Calculated properties

DD-RSH-CAM run on monoclinic hafnium oxide, Ta substituting for Hf (TaHf) (remark: spin-orbit coupling matters here, and is left out; less sure for a partly filled d or f shell; a charge may not be stable; this method missed its lab check) finished: transition level ε(-1/-3) measured from the VBM = 6.76 eV, transition level ε(-1/-3) measured down from the CBM = 0.02 eV